First-principles data

According to r2SCAN shifted to the HSE06 gap, tetragonal InO (space group I4/mmm, #139) has a n(0) of 2.21, an electronic contribution to the dielectric constant of 4.88, a n(589 nm) of 2.36, a Δn (long-wavelength limit) of 0.331, a 589 nm birefringence of 0.487 and a direct optical absorption onset E_onset at 1 μm⁻¹ of 1.66 eV.